Calculated properties

optB88-vdW predicts that ordered K₀.₅Rb₀.₅LiTe (#99) (remark: doubtful: it includes the strain energy of another functional's geometry) has a mixing energy relative to RbLiTe and KLiTe in the P4/nmm structure of 4.592 meV per atom.